Simulation summary

Crystal; Space group; System; Functional; Remark; Total magnetic moment per atom [μB per atom]; measured
VNbO4; No. 11; -; DFT-PBEsol; -; 0.3; -
UPt2Al3; No. 191; -; PBEsol+SOC; not the ground state; 0.2; -
V2Cu3Ni3; Pmmm; +1.2% uniaxial strain along [010]; TASK; -; 0.7; -
TiCo; No. 221; -3.6% uniaxial strain along [111]; BEEF-vdW; doubtful; 0.4; -
Sr2CrTaO6; P4/mcc; -; DFT-PBEsol; not the ground state; 0.3; -
Sc2CrNi9; No. 123; +1% uniaxial strain along [001]; DFT-PBEsol; -; 0.1; -
ScMn2B6; Immm; spins alternating (010) planes; DFT (LDA); -; 0.0; -
MnFeCo2Ge2; Pmc21; -; DFT-r2SCAN; -; 1.1; -
La2NiGaO6; No. 12; spins alternating (110) planes; DFT-r2SCAN; -; 0.0; -
PtCo4Al5; No. 83; -; DFT (LDA); -; 0.1; -
Sr2MnReO6; No. 225; -; optB86b-vdW+U; doubtful; 0.4; Sr2MnReO6 (double perovskite, P21/c): saturation moment per atom = 0.28 μB (4.2 K, at 5 T)
Ni5Cu; No. 187; -0.75% biaxial strain in the (0001) plane; vdW-DF2; -; 0.4; -
Mn3Sn; No. 194; at 2 GPa; DFT-r2SCAN; -; 2.7; -
V2TiWS8; Pmm2; -; HSE06+D3(BJ); -; 0.2; -
Zr2TaMn3; No. 123; -0.8% uniaxial strain along [001]; DFT-PBEsol; doubtful; 0.0; -
Ti3Se4; No. 12; at 6 GPa; TM; -; 0.0; -
Fe2TeS6; No. 136; at 20 GPa; rSCAN; -; 0.3; -
BiNi2GaO6; No. 146; -2.4% biaxial strain in the (11-20) plane; DFT-PBEsol; -; 0.2; -
potassium manganate(V); No. 121; -; DFT-PBEsol; -; 0.2; -
YCoF6; No. 148; on the lattice of InCoF6; DFT-r2SCAN; -; 0.5; -
Bi2RuNiO6; No. 123; -; DFT (LDA); -; 0.2; -
TiV3Mn4; No. 12; -; DFT-PBEsol; -; 0.1; -
C6H23N3NiO7Se; No. 2; on the lattice of C6H23N3NiO7S; r²SCAN+rVV10; -; 0.0; -
HfFeCoSi; No. 93; -; HLE17; -; 0.4; -